Within DFT (r2SCAN), O_N at a c-type screw threading dislocation in gallium mononitride (P6_3mc, No. 186) (screw dislocation, b = [0001], line parallel to b, lowest-energy core configuration found, 1 defect per 10.4 Å of dislocation length) is found to have a shortest bond length of O at the dislocation core in the +1 charge state of 1.84 Å, a Loewdin partial charge of the oxygen atom at the dislocation core, for overall defect charge +1 of -0.70 e, a distance from the dislocation core center to the most stable site, q = +1 of 1.9 Å and an excess Voronoi volume of its most stable site in the clean dislocation core, for charge state +1 of 7.3 %.
Within PBE0-D3(BJ), the gas-phase reaction HfCp(OiPr)3 → HfCpH(OiPr)2 + Me2CO (remark: not checked against measurements) is found to have a reaction enthalpy ΔH_r at T = 298 K of 201.5 kJ/mol and a reaction entropy at 298 K and 1 bar of 180 J/(mol K).
A free-standing 0.58 nm diameter [100] nanowire of RhAl (Pm-3m) (6 atoms per repeat, as Al3Rh3) was studied in PBEsol on rescaled r2SCAN geometries, where its electronic density of states at the Fermi energy, N(E_F) equals 0.623 states/(eV atom).
Interstitial H (charge +1; 7.8 Å into the Si from the Si/SiO2 interface at the channel's lower face; nearest its centre are H at 0.0 Å, Si at 1.6 Å and Si at 1.6 Å) in a stack of HfO2/SiO2 on Si(001) was studied in PBEsol on HSE06 geometries (remark: atoms' shifts narrowly missed their lab check; one small model of the interface), where its defect-induced initial-state Si 2p binding-energy shift averaged over 2 atoms 1.6 Å from the defect center equals 0.85 eV, its defect-induced initial-state Si 2p binding-energy shift averaged over 3 atoms 3.0 Å from the defect center equals 0.31 eV, its defect-induced initial-state Si 2p binding-energy shift averaged over 2 atoms 3.1 Å from the defect center equals 0.32 eV, its defect-induced initial-state Si 2p core-level shift for one atom 3.2 Å from the defect center equals 0.32 eV, its defect-induced initial-state Si 2p core-level shift for one atom 3.8 Å from the defect center equals 0.27 eV and its defect-induced initial-state Si 2p binding-energy shift averaged over 3 atoms 3.9 Å from the defect center equals 0.25 eV.